DFT results

Na3LaPu2Te6 in C2/m by r2SCAN+rVV10 -> convex hull distance ΔE_hull 0.0 meV atom⁻¹, crystal binding energy relative to isolated atoms 3.96 eV per atom, volumetric mass density 6.13 g/cc, formation energy per atom including spin-orbit coupling -1.439 eV per atom